Computed values

When silicon impurity atoms dissolved in hexagonal molybdenum phosphide [P-6m2, no. 187] (rich limits set by the pure elements or spontaneous vacancies, ignoring other compounds) is calculated with PBEsol on r2SCAN geometries (remark: the same calculation in r2SCAN missed its lab check; this route is in doubt), the equilibrium activation energy Q for diffusion via Mo vacancies in the Mo-rich limit, measured from its lowest-energy site is 10.17 eV and the equilibrium E_a for Mo-vacancy-assisted diffusion from the ground-state site, P-rich is 5.59 eV. We ran r²SCAN on tin impurity atoms dissolved in orthorhombic dimolybdenum carbide [Pbcn, no. 60] (rich limits set by the pure elements or spontaneous vacancies, ignoring other compounds) (remark: this method missed its lab check; this route is in doubt) and found that its equilibrium activation energy Q for diffusion via Mo vacancies in the Mo-rich limit, measured from its lowest-energy site is 4.93 eV and its equilibrium E_a for Mo-vacancy-assisted diffusion from the ground-state site, C-rich is 4.68 eV. We ran r²SCAN on gold impurity atoms dissolved in cubic Mo3Al [Pm-3n, no. 223] (rich limits set by the pure elements or spontaneous vacancies, ignoring other compounds) (remark: this method missed its lab check; this route is in doubt) and found that its equilibrium activation energy Q for diffusion via Mo vacancies in the Mo-rich limit, measured from its lowest-energy site is 6.75 eV and its equilibrium E_a for Mo-vacancy-assisted diffusion from the ground-state site, Al-rich is 5.29 eV.